Formula	Symmetry	System	Functional	Remark	Result
Ra₂MgSb₂	Ibam	-	AK13	-	theoretical widest gap near the Fermi level 2.084 eV; theoretical gap between filled and empty levels 2.084 eV
RbVOBr4	C2	-	rVV10	-	theoretical widest gap near the Fermi level 0.947 eV; theoretical gap between filled and empty levels 0.750 eV
K₂Te₃	Pnma	point defect Ba_K, 1 of 16 replaced	DFT-PBEsol	-	theoretical widest gap near the Fermi level 0.433 eV; theoretical gap between filled and empty levels 0.000 eV
In₈PoS₇Se₄	P1	intermediate defect pair	DFT-HSE06	-	theoretical widest gap near the Fermi level 2.218 eV; theoretical gap between filled and empty levels 2.218 eV; interaction energy of the pair (negative for attraction) 0.018 eV
Sn₃Ge₃Se₅Te	P1	-	DFT-HSE06	-	theoretical widest gap near the Fermi level 0.435 eV; theoretical gap between filled and empty levels 0.435 eV
ScGeTaO₆	P4₂nm	point defect Ti_Sc, 1 of 4 replaced	DFT-r2SCAN	-	theoretical widest gap near the Fermi level 2.031 eV; theoretical gap between filled and empty levels 0.641 eV
La2C2N4O	C2/c	Br substituting for O, 1 in 6	DD-PBE0	-	theoretical widest gap near the Fermi level 2.423 eV; theoretical gap between filled and empty levels 2.060 eV; net spin moment of the cell 1 μB; largest spin moment on one atom 0.095 μB
GaAlBN₃	Cc	-	r2SCAN+rVV10	-	theoretical widest gap near the Fermi level 4.406 eV; theoretical gap between filled and empty levels 4.406 eV
Sn₃S₅Se	-	point defect P_S (site 2 of 2) in a sheet, 1 of 20 replaced	HISS	doubtful: differences from other cells or methods may come from unequal k-meshes, smearings or other settings	theoretical widest gap near the Fermi level 1.366 eV; theoretical gap between filled and empty levels 0.650 eV
Ga₈Se₃S₅	P1	point defect v_Ga[0] (site 2 of 8), 32-atom simulation cell	r2SCANh	doubtful	theoretical widest gap near the Fermi level 1.112 eV; net spin moment of the cell 0.500 μB; largest spin moment on one atom 0.111 μB
BeZnSe₂	Pmc2₁	point defect v_Se[0] (site 2 of 2), 32-atom simulation cell	evGW0@r2SCAN	-	theoretical widest gap near the Fermi level 3.349 eV; theoretical gap between filled and empty levels 3.349 eV
MgCd3Zn2Se6	Cm	-	DFT (LDA)	-	theoretical widest gap near the Fermi level 0.693 eV; theoretical gap between filled and empty levels 0.693 eV
Na₂ScAgCl₆	R3	point defect Clᵢ[0], 30-atom simulation cell	DD-r2SCANH	-	theoretical widest gap near the Fermi level 3.638 eV; theoretical gap between filled and empty levels 2.260 eV; net spin moment of the cell 1 μB; largest spin moment on one atom 0.376 μB
CaPS₃	P2₁/c	point defect Sb_S (site 2 of 3), 1 of 24 replaced	DFT-r2SCAN	-	theoretical widest gap near the Fermi level 1.715 eV; theoretical gap between filled and empty levels 0.637 eV
Cd5Hg2ZnS8	P1	neutral Hg-on-Cd antisite (site 3 of 5), 32-atom cell	evGW0@r2SCAN	-	theoretical widest gap near the Fermi level 1.400 eV; theoretical gap between filled and empty levels 1.400 eV
TlCuPSe₃	P2₁/c	point defect In_Tl, 1 of 8 replaced	DD-PBE0	-	theoretical widest gap near the Fermi level 2.264 eV; theoretical gap between filled and empty levels 2.264 eV